Calculated properties

Crystal	Space group	Case	measured	Functional	Remark	Result
PdPb2	I4/mcm	-	a = 6.84, c = 5.82 Å (CuAl2 type (C16))	DFT-r2SCAN	-	density 12.20 g/cc; mean distance to the closest neighbouring atom 2.972 Å; unit-cell parameter a 6.936 Å; cell parameter along the c axis 5.896 Å; Pb-site bond length averaged over the 15 nearest neighbours 3.434 Å
triclinic LiCuZnSnS2Se2	P1, no. 1	-	-	DFT-r2SCAN	-	density 4.499 g/cc; mean distance to the closest neighbouring atom 2.363 Å; unit-cell parameter a 5.558 Å; unit-cell edge length b 5.561 Å; cell parameter along the c axis 6.890 Å; average bond length from Cu to its 4 closest atoms 2.359 Å
orthorhombic Rb2CuAuO4	Amm2, no. 38	-	-	DFT-HSE06	-	density 4.893 g/cc; mean distance to the closest neighbouring atom 2.092 Å; unit-cell parameter a 5.724 Å; unit-cell edge length b 4.865 Å; cell parameter along the c axis 12.08 Å; average bond length from Cu to its 4 closest atoms 1.822 Å
tetragonal Ag2ICl	P4/mmm, no. 123	-	-	DFT-PBEsol	-	density 6.598 g/cc; mean distance to the closest neighbouring atom 2.820 Å; average bond length from Cl to its 6 closest atoms 2.876 Å; average bond length from I to its 6 closest atoms 2.876 Å
monoclinic SbAsTeSe2	Cm, no. 8	-	-	r2SCAN+D3(BJ)	-	density 5.743 g/cc; mean distance to the closest neighbouring atom 2.623 Å; unit-cell parameter a 14.20 Å; unit-cell edge length b 3.976 Å; cell parameter along the c axis 9.955 Å; ∠(a, c) of the conventional cell 97.09 degrees
tetragonal VMo	P4/nmm, no. 129	-	-	DFT-r2SCAN	-	density 8.494 g/cc; mean distance to the closest neighbouring atom 2.638 Å; unit-cell parameter a 3.064 Å; cell parameter along the c axis 6.118 Å; Mo-site bond length averaged over the 14 nearest neighbours 2.836 Å
tetragonal Hf2Pb	I4/mcm, no. 140	-	-	DFT-r2SCAN	-	density 13.57 g/cc; mean distance to the closest neighbouring atom 2.886 Å; unit-cell parameter a 6.935 Å; cell parameter along the c axis 5.743 Å; Pb-site bond length averaged over the 10 nearest neighbours 2.985 Å
Ba4B2O6BrCl	P3m1	-	-	DFT-HSE06	-	density 4.513 g/cc; mean distance to the closest neighbouring atom 2.034 Å; unit-cell parameter a 5.503 Å; cell parameter along the c axis 10.98 Å; average bond length from Br to its 5 closest atoms 3.364 Å; average bond length from Cl to its 5 closest atoms 3.341 Å
hexagonal BaCuGe	P63/mmc, no. 194	-	-	DFT-r2SCAN	-	density 5.820 g/cc; mean distance to the closest neighbouring atom 2.805 Å; unit-cell parameter a 4.261 Å; cell parameter along the c axis 9.928 Å; Cu-site bond length averaged over the 3 nearest neighbours 2.460 Å
orthorhombic V2WGe2Si4	C222, no. 21	-	-	DFT-r2SCAN	-	density 7.461 g/cc; mean distance to the closest neighbouring atom 2.482 Å; unit-cell parameter a 4.670 Å; unit-cell edge length b 8.058 Å; cell parameter along the c axis 6.426 Å; V-site bond length averaged over the 14 nearest neighbours 2.774 Å
NbMo2C2	R-3m	-	-	DFT-r2SCAN	-	density 8.548 g/cc; mean distance to the closest neighbouring atom 2.134 Å; unit-cell parameter a 3.064 Å; cell parameter along the c axis 22.14 Å; Mo-site bond length averaged over the 3 nearest neighbours 2.110 Å
monoclinic In5P2N2Sb	Cm, no. 8	-	-	DFT-r2SCAN	-	density 5.789 g/cc; mean distance to the closest neighbouring atom 2.356 Å; unit-cell parameter a 13.13 Å; unit-cell edge length b 3.984 Å; cell parameter along the c axis 9.929 Å; ∠(a, c) of the conventional cell 119.8 degrees
monoclinic Pd4InGaAl4	C2/m, no. 12	-	-	DFT-r2SCAN	-	density 7.133 g/cc; mean distance to the closest neighbouring atom 2.519 Å; unit-cell parameter a 12.79 Å; unit-cell edge length b 4.303 Å; cell parameter along the c axis 7.497 Å; ∠(a, c) of the conventional cell 125.8 degrees
trigonal In2AuSn2	P3m1, no. 156	-	-	DFT-r2SCAN	-	density 8.413 g/cc; mean distance to the closest neighbouring atom 2.863 Å; unit-cell parameter a 4.443 Å; cell parameter along the c axis 7.667 Å; In-site bond length averaged over the 11 nearest neighbours 3.388 Å
monoclinic BAl3N2As2	Cm, no. 8	-	-	DFT-r2SCAN	-	density 4.009 g/cc; mean distance to the closest neighbouring atom 1.888 Å; unit-cell parameter a 12.48 Å; unit-cell edge length b 3.412 Å; cell parameter along the c axis 5.893 Å; ∠(a, c) of the conventional cell 117.1 degrees
cubic RbKNaP	F-43m, no. 216	-	-	DFT-PBEsol	-	density 2.675 g/cc; mean distance to the closest neighbouring atom 3.302 Å; unit-cell parameter a 7.625 Å; P-site bond length averaged over the 8 nearest neighbours 3.302 Å
cubic Mn3Ru	Pm-3m, no. 221	-	-	DFT-r2SCAN	doubtful: a missing or small moment may come from starting with too little spin, or none	density 9.760 g/cc; mean distance to the closest neighbouring atom 2.520 Å; Ru-site bond length averaged over the 12 nearest neighbours 2.520 Å
L12 PtNi3	Pm-3m, no. 221	(110)-plane biaxial strain: -2%	-	DFT-r2SCAN	-	density 13.24 g/cc; mean distance to the closest neighbouring atom 2.510 Å; d_min(Pt–first shell) 2.510 Å; distance from platinum to the furthest atom in its first coordination sphere 2.612 Å; strain component in the direction normal to (110) 1.956 %
rhombohedral La3InS6	R3, no. 146	-	La3InS6 (La3InS6 type, P21212): density 5.1 g/cm³ (single crystal, X-ray density)	DFT-r2SCAN	-	density 4.343 g/cc; mean distance to the closest neighbouring atom 2.716 Å; unit-cell parameter a 7.185 Å; cell parameter along the c axis 18.57 Å; La-site bond length averaged over the 6 nearest neighbours 2.903 Å
rhombohedral Ag5Pb	R32, no. 155	-	-	DFT-PBEsol	-	density 11.32 g/cc; mean distance to the closest neighbouring atom 2.908 Å; unit-cell parameter a 5.130 Å; cell parameter along the c axis 14.41 Å; Ag-site bond length averaged over the 12 nearest neighbours 2.954 Å
tetragonal Hg5S3Te2	I-4m2, no. 119	-	-	DFT-r2SCAN	-	density 7.605 g/cc; mean distance to the closest neighbouring atom 2.660 Å; unit-cell parameter a 4.418 Å; cell parameter along the c axis 30.30 Å; Hg-site bond length averaged over the 4 nearest neighbours 2.683 Å
Ba4P2S	Cmce	-	-	DFT-HSE06	-	density 3.962 g/cc; mean distance to the closest neighbouring atom 3.045 Å; unit-cell parameter a 7.850 Å; unit-cell edge length b 16.71 Å; cell parameter along the c axis 8.224 Å; average bond length from S to its 6 closest atoms 3.049 Å
MoNiSi2	Cm	-	-	DFT-r2SCAN	-	density 6.874 g/cc; mean distance to the closest neighbouring atom 2.492 Å; unit-cell parameter a 8.917 Å; unit-cell edge length b 2.896 Å; cell parameter along the c axis 4.145 Å; ∠(a, c) of the conventional cell 107.9 degrees
BaMnSO	P21/m	-	-	DFT-HSE06	-	density 4.894 g/cc; mean distance to the closest neighbouring atom 2.330 Å; unit-cell parameter a 6.792 Å; unit-cell edge length b 6.159 Å; cell parameter along the c axis 8.178 Å; ∠(a, c) of the conventional cell 107.5 degrees